Computed values

At the SevenNet-0+D3(BJ) (machine-learned potential) level, LuO3Y (R3c) shows a volume of 14 Å^3/atom.

At the DFT (PBEsol) level, Co4Ga6ScTi (Amm2) shows a volume of 14 Å^3/atom.

According to DFT (PBEsol), ordered Ag2CdSn0.5Ge0.5S4 (Pm) has a volume of 23 Å^3/atom.

At the DFT (r2SCAN) level, Hf8Ti (P6/mmm) shows a volume of 21 Å^3/atom.